Calculated properties

r²SCAN gives Co at the (21-31) twin boundary in hcp Ru (1.07 solute atoms per nm²) (remark: this method missed its lab check) an E_seg at the most stable site (reference: most stable site in bulk Ru, negative = bound) of -0.51 eV.